Computed values

one CH4 molecule on free-standing monolayer h-BN with a six-atom hole (one ring) whose 6 rim atoms each carry one H by HSE06-D3(BJ) on r²SCAN+rVV10 geometries (remark: r2SCAN+rVV10 missed its lab check on the few such cases measured) → adsorption energy (in its physisorption well on the way out, negative if bound) -0.130 eV, adsorption energy (in its physisorption well on the way in, negative if bound) -0.125 eV